First-principles data

At the ωB97X-D3(BJ) level, the bimolecular oxidative-addition reaction between IrH(CO)₃(g) and CH₃OH(g) producing IrH₂(CH₃O)(CO)₃(g) shows a O-H distance (broken bond, in the product) of 2.57 Å, a O-H Mayer bond order (broken bond, in the product) of 0.00, a Ir-O distance (new bond in the product) of 2.03 Å, a Ir-O Mayer bond order (new bond in the product) of 0.63, a Ir-H distance (new bond in the product) of 1.61 Å and a Ir-H Mayer bond order (new bond in the product) of 0.82.

According to ωB97X-D3(BJ), the bimolecular oxidative-addition reaction between Ru(CH₂CHCHCH₂)(CO)₂(g) and H₂O(g) producing RuH(CH₂CHCHCH₂)(OH)(CO)₂(g) (remark: a species has a lower, rearranged form) has a O-H distance (broken bond, in the product) of 2.53 Å, a O-H Mayer bond order (broken bond, in the product) of 0.00, a Ru-O distance (new bond in the product) of 2.09 Å, a Ru-O Mayer bond order (new bond in the product) of 0.69, a Ru-H distance (new bond in the product) of 1.58 Å and a Ru-H Mayer bond order (new bond in the product) of 0.88.